Calculated properties

cubic PbSe(110)/rhombohedral LaAlO₃(11-20); r2SCAN+rVV10 with HSE06 band edges; VBO (PbSe relative to LaAlO₃): 2.67 eV; CBO (PbSe relative to LaAlO₃): -2.26 eV
trigonal BaMg₂Sb₂(0001)/monoclinic ScTaO₄(010); r2SCAN+rVV10 with HSE06 band edges; VBO (BaMg₂Sb₂ relative to ScTaO₄): 4.55 eV; CBO (BaMg₂Sb₂ relative to ScTaO₄): -0.0782 eV
cubic NaCl(100)/cubic Cu₃TaSe₄(100); r2SCAN+rVV10 with HSE06 band edges; VBO (NaCl relative to Cu₃TaSe₄): -2.77 eV; CBO (NaCl relative to Cu₃TaSe₄): 1.52 eV
P-3m1 La2O3(0001) on R-3m KErTe2(0001); r2SCAN+rVV10 with HSE06 band edges (remark: 4f levels left out); VBO (La₂O₃ relative to KErTe₂): -4.69 eV; CBO (La₂O₃ relative to KErTe₂): -1.07 eV
F-43m InAs(111)A on Fm-3m Li2O(111); r2SCAN+rVV10 with HSE06 band edges; VBO (InAs relative to Li₂O): 2.27 eV; CBO (InAs relative to Li₂O): -4.10 eV
tetragonal AlGaAs₂(100) [zincblende (110)]/cubic SiGe(110); r2SCAN+rVV10 with HSE06 band edges; VBO (AlGaAs₂ relative to SiGe): -0.665 eV; CBO (AlGaAs₂ relative to SiGe): 0.0770 eV
rhombohedral Ga₃PO₇(11-20)/2H-AgAlO₂(11-20); r2SCAN+rVV10 with HSE06 band edges; VBO (Ga₃PO₇ relative to AgAlO₂): -2.09 eV; CBO (Ga₃PO₇ relative to AgAlO₂): 0.503 eV
orthorhombic LaInO₃(001)/cubic BAs(110); r2SCAN+rVV10 with HSE06 band edges; VBO (LaInO₃ relative to BAs): -3.79 eV; CBO (LaInO₃ relative to BAs): -1.19 eV
hexagonal MoS₂(0001)/tetragonal Ba₄Sb₂O(001); r2SCAN+rVV10 with HSE06 band edges; VBO (MoS₂ relative to Ba₄Sb₂O): -1.29 eV; CBO (MoS₂ relative to Ba₄Sb₂O): -0.798 eV
rock-salt MgO(100)/cubic HfPdSn(110), coincidence cell 3; r2SCAN+rVV10 with HSE06 band edges; VBO (MgO relative to HfPdSn): -3.48 eV; CBO (MgO relative to HfPdSn): 2.64 eV
cubic Li₂S(110)/orthorhombic LiC(112), coincidence cell 3; r2SCAN+rVV10 with HSE06 band edges; VBO (Li₂S relative to LiC): 1.10 eV; CBO (Li₂S relative to LiC): 0.784 eV
P63mc InN(11-20) on P31c Ge3N4(10-10); r2SCAN+rVV10 with HSE06 band edges; VBO (InN relative to Ge₃N₄): -0.159 eV; CBO (InN relative to Ge₃N₄): -3.30 eV
Pnma LaGaO3(001) on Pnma CaMnO3(001); r2SCAN+rVV10 with HSE06 band edges; VBO (LaGaO₃ relative to CaMnO₃): -0.0476 eV; CBO (LaGaO₃ relative to CaMnO₃): 3.55 eV
tetragonal La₂O₂Te(101)/cubic SrF₂(111); r2SCAN+rVV10 with HSE06 band edges; VBO (La₂O₂Te relative to SrF₂): 5.99 eV; CBO (La₂O₂Te relative to SrF₂): -0.461 eV
rhombohedral CuAlO₂(01-12)/cuprite Cu₂O(110); r2SCAN+rVV10 with HSE06 band edges; VBO (CuAlO₂ relative to Cu₂O): -0.545 eV; CBO (CuAlO₂ relative to Cu₂O): 1.00 eV
tetragonal ZrO₂(001)/cubic ZnSe(100); r2SCAN+rVV10 with HSE06 band edges; VBO (ZrO₂ relative to ZnSe): -3.86 eV; CBO (ZrO₂ relative to ZnSe): -0.507 eV